Simulation summary

[DD-PBE0 on HSE06 geometries] monoclinic hafnium oxide, V_O–C_O pair, charge -1, spin 1/2, on the O site with 4 Hf at a mean 2.20 Å and the O site with 3 Hf at a mean 2.08 Å, about C1 symmetry, nucleus: O with 3 Hf at 2.05 to 2.14 Å, 3.61 Å from the atom with the most spin: ¹⁷O isotropic hyperfine coupling constant = -10.9 MHz, anisotropic part b of the ¹⁷O hyperfine interaction (A∥ = a_iso + 2b) = -2.71 MHz, ¹⁷O NQCC = 0.84 MHz, site spin magnetisation (Voronoi-cell integration) = 0.041 electrons
[PBEsol on HSE06 geometries] α-quartz SiO2 [P3221], N on O's site next to interstitial H, charge +1, spin 1/2, about C1 symmetry, nucleus: O with 2 Si at 1.59 to 1.63 Å, 2.64 Å from the atom with the most spin: ¹⁷O isotropic hyperfine coupling constant = -7.40 MHz, anisotropic part b of the ¹⁷O hyperfine interaction (A∥ = a_iso + 2b) = -9.72 MHz, ¹⁷O NQCC = -4.50 MHz, site spin magnetisation (Voronoi-cell integration) = 0.058 electrons
[r²SCAN on HSE06 geometries] sapphire (alumina), V_O, charge +1, spin 1/2, about C2 symmetry, nucleus: O with 4 Al at 1.83 to 2.02 Å, 3.48 Å from the atom with the most spin, mean of 2 alike (remark: in a test radical the isotropic part was over 25% off the all-electron value): ¹⁷O isotropic hyperfine coupling constant = -12.3 MHz, anisotropic part b of the ¹⁷O hyperfine interaction (A∥ = a_iso + 2b) = -2.73 MHz